Calculated properties

elementary step MoBr4* → MoBr3* + Br* on CH3-covered Mo(110) with 7.1 preadsorbed CH3 per nm², 1.12 nm² cell; optB88-vdW//rev-vdW-DF2 (remark: the same calculation in rev-vdW-DF2 missed its lab check on clean surfaces' barriers); activation barrier relative to the adsorbed reactant 0.37 eV; E_TS − E(gas-phase reactant) -1.00 eV
reaction NiCp(NO)* → Ni(cyclo[CCHCHCHCH])(NO)* + H* on Ni/Si-terminated NiSi(111) precovered with 5.2 Cl per nm², 1.16 nm² cell; optB88-vdW//rev-vdW-DF2 (remark: the same calculation in rev-vdW-DF2 missed its lab check on clean surfaces' barriers; the layer rearranges into a higher form than its reference, and a lower one may exist; the barrier may be too high, as the path starts above the reactants' lowest state; the search may have missed a lower arrangement of the layer); activation barrier relative to the adsorbed reactant 2.44 eV
HfH(NH)F* → HfHF* + NH* on Hf/N-terminated HfN(100); RPBE//rev-vdW-DF2; activation barrier relative to the adsorbed reactant 2.60 eV
H2O(ads) → OH(ads) + H(ads) on MeCp-covered Ru(0001) (1.9 MeCp/nm²), 1.59 nm² cell; r2SCAN+rVV10//rev-vdW-DF2 (remark: the same calculation in rev-vdW-DF2 missed its lab check on clean surfaces' barriers); activation barrier relative to the adsorbed reactant 0.69 eV; reverse E_a relative to isolated adsorbed products 1.44 eV
reaction Cu(CF3C(O)CC(CF3)O)(cod)* → Cu(cod)* + CF3C(O)CC(CF3)O* on Al-terminated θ-CuAl2(001), cod: 1,5-cyclooctadiene; r2SCAN+rVV10//rev-vdW-DF2 (remark: the same calculation in rev-vdW-DF2 missed its lab check); activation barrier relative to the adsorbed reactant 0.23 eV
reaction Al(N(CH3)2)2(Me-amd)* → Al(N(CH3)2)(Me-amd)* + N(CH3)2* on Al/Cu-terminated η2-CuAl(001) (axes b < c < a), Me-amd: N,N'-dimethylacetamidinate; rev-vdW-DF2 (remark: this method missed its lab check; the barrier may be too low, as DFT didn't follow the whole path); activation barrier relative to the adsorbed reactant 0.90 eV; E_TS − E(gas-phase reactant) -2.15 eV
reaction Ni(EtCp)* → Ni(cyclo[C(CHCH3)CHCHCHCH])* + H* on Al-terminated Ni2Al3(10-11); r2SCAN+rVV10//rev-vdW-DF2 (remark: the same calculation in rev-vdW-DF2 missed its lab check); activation barrier relative to the adsorbed reactant 1.26 eV
on-surface decomposition of Al(CH3CH(CH2)CH3)2(CH2CHCH2)* to Al(CH3CH(CH2)CH3)(CH2CHCH2)* and CH3CH(CH2)CH3* on the NiAl(100) face in its Al termination; rev-vdW-DF2 (remark: this method missed its lab check); activation barrier relative to the adsorbed reactant 0.43 eV; E_TS − E(gas-phase reactant) -2.62 eV
elementary step HCOOH* → HCOO* + H* on CH2CHCH2-covered Rh(111) with 3.0 preadsorbed CH2CHCH2 per nm², 1.01 nm² cell; RPBE//rev-vdW-DF2 (remark: the reactant is unbound in this method, so this means little); activation barrier relative to the adsorbed reactant 0.26 eV
MoF6(ads) → MoF5(ads) + F(ads) on Si-terminated Mo5Si3(110); rev-vdW-DF2 (remark: this method missed its lab check; the saddle is mainly another motion than the bond's breaking; further bonds break past the saddle); activation barrier relative to the adsorbed reactant 0.47 eV; E_TS − E(gas-phase reactant) -1.07 eV
(CH3)2NNH2* dissociation into N(CH3)2* and NH2* on Cl-precovered Ir(111) (7.8 Cl/nm²), 1.03 nm² cell; optB88-vdW//rev-vdW-DF2 (remark: the same calculation in rev-vdW-DF2 missed its lab check on clean surfaces' barriers; the barrier may be too high, as the path starts above the reactants' lowest state; the saddle has no imaginary mode on a rigid slab; the layer rearranges into a higher form than its reference, and a lower one may exist; the search may have missed a lower arrangement of the layer); activation barrier relative to the adsorbed reactant 1.51 eV; transition-state destabilization relative to the clean surface, both energies referenced to the gas (positive = less stable) 1.74 eV
bond scission in SiH3Cl* giving SiH2Cl* + H* on Si-terminated tetragonal WSi2(112) after adsorption of an additional 9.6 Si atoms nm⁻², 1.24 nm² cell; RPBE//rev-vdW-DF2 (remark: the surface itself rearranges; the reactant is unbound in this method, so this means little); activation barrier relative to the adsorbed reactant 0.37 eV
reaction CoCp(CO)2* → Co(cyclo[CCHCHCHCH])(CO)2* + H* on Co/Si-terminated CoSi(100) precovered with 6.4 Cl per nm², 1.56 nm² cell; rev-vdW-DF2 (remark: this method missed its lab check on clean surfaces' barriers; the surface itself rearranges; the layer rearranges into a higher form than its reference, and a lower one may exist); activation barrier relative to the adsorbed reactant 0.78 eV
AlClF2(ads) → AlF2(ads) + Cl(ads) on Al-terminated D023-ZrAl3(110); RPBE//rev-vdW-DF2; activation barrier relative to the adsorbed reactant 0.27 eV; E_TS − E(gas-phase reactant) -1.41 eV
the reaction AlCl3* → AlCl2* + Cl* on Al/Sc-terminated Al3Sc(111) precovered with 5.2 I per nm², 1.16 nm² cell; RPBE//rev-vdW-DF2 (remark: the saddle has no imaginary mode on a rigid slab; the layer rearranges into a higher form than its reference, and a lower one may exist); activation barrier relative to the adsorbed reactant 0.96 eV
reaction CN* → C* + N* on Sc/Si-terminated ScSi(010) (axes c < a < b); RPBE//rev-vdW-DF2; activation barrier relative to the adsorbed reactant 2.25 eV
SiI2OH* → SiI2* + OH* on the Mo/Si-terminated tetragonal MoSi2(110) surface; optB88-vdW//rev-vdW-DF2 (remark: the same calculation in rev-vdW-DF2 missed its lab check); activation barrier relative to the adsorbed reactant 1.05 eV
*CH3F → *CH3 + *F on the Co/Si-terminated CoSi2(110) facet; RPBE//rev-vdW-DF2; activation barrier relative to the adsorbed reactant 1.00 eV; E_TS − E(gas-phase reactant) 1.07 eV
reaction Si3H8* → SiH3SiHSiH3* + H* on Ru/Si-terminated CsCl-type RuSi(110) precovered with 14.4 Si per nm², 0.97 nm² cell; RPBE//rev-vdW-DF2 (remark: the surface itself rearranges; the reactant is unbound in this method, so this means little); activation barrier relative to the adsorbed reactant 0.67 eV
bond scission in adsorbed CH3CH(CH3)OH yielding CH3CH(CH3)O* + H* on the Si/Ti-terminated (131) plane of the C54 polymorph of TiSi2 (Miller indices for a < b < c); RPBE//rev-vdW-DF2; activation barrier relative to the adsorbed reactant 0.56 eV; E_TS − E(gas-phase reactant) -0.21 eV
reaction TaH2(NH3)Cp2* → TaH(NH3)Cp2* + H* on N-terminated ε-TaN(10-11); r2SCAN+rVV10//rev-vdW-DF2 (remark: the same calculation in rev-vdW-DF2 missed its lab check; an adsorbate's ring lies on the surface, and has nearly left its metal); activation barrier relative to the adsorbed reactant 0.59 eV
reaction Si3H8* → SiH3SiHSiH3* + H* on Si-terminated PtSi(011) (axes b < a < c) precovered with 3.8 CH2CHCH2 per nm², 1.58 nm² cell; rev-vdW-DF2 (remark: this method missed its lab check on clean surfaces' barriers); activation barrier relative to the adsorbed reactant 1.19 eV; reverse E_a relative to isolated adsorbed products 1.68 eV; E_TS − E(gas-phase reactant) 0.71 eV; transition-state destabilization relative to the clean surface, both energies referenced to the gas (positive = less stable) 1.04 eV
the reaction Ti(CH3)Cp2* → TiCp2* + CH3* on Si/Ti-terminated Ti5Si3(0001); rev-vdW-DF2 (remark: this method missed its lab check; the program warned about an electronic state; an adsorbate's ring lies on the surface, and has nearly left its metal); activation barrier relative to the adsorbed reactant 0.62 eV
elementary step W(CH3)(CH)* + * → W(CH)* + CH3* on W(110); rev-vdW-DF2 (remark: this method missed its lab check); activation barrier relative to the adsorbed reactant 0.60 eV